First-principles data

1. CsCoSbCl6 [P312]: r²SCAN+U+rVV10 magnetic moment 0.33 μB per atom
2. K3Ce2EuO6 [C2/m]: r²SCAN+U mean Bader basin volume (K) 19.5 Å³, mean Bader basin volume (Ce) 17.8 Å³, mean Bader basin volume (Eu) 17.2 Å³, mean Bader basin volume (O) 16.6 Å³
3. Li2PrDyO2Se2 [P4mm]: r2SCAN volume 17.7 Å³ per atom
4. Na2PSSe2 [C2/m, monoclinic]: r²SCAN+rVV10 mean Bader basin volume (Na) 9.6 Å³, mean Bader basin volume (P) 13.6 Å³, mean Bader basin volume (Se) 39.2 Å³, mean Bader basin volume (S) 34.4 Å³